{"compound": "bare AlN(10-10) surface", "system": "neutral Y atom on Al's site, 1.23 nm² supercell", "method": "r²SCAN+rVV10", "remark": "includes a rearrangement of the surface", "third-layer Y Bader charge [e]": 1.97}
{"compound": "ordered ZnSe0.25S0.75", "space_group": "No. 215", "system": "yttrium at the zinc position (Y_Zn), alloy with an ordered atomic arrangement", "method": "r²SCAN", "Bader charge on Y for defect charge state q = +1 [e]": 1.99, "Bader charge on Y for defect charge state q = -1 [e]": 1.88}
{"compound": "inverse spinel Zn2SnO4", "space_group": "No. 91", "system": "yttrium at the tin position (Y_Sn)", "method": "r²SCAN", "Bader charge on Y for defect charge state q = +1 [e]": 2.19, "Bader charge on Y for defect charge state q = -1 [e]": 2.20}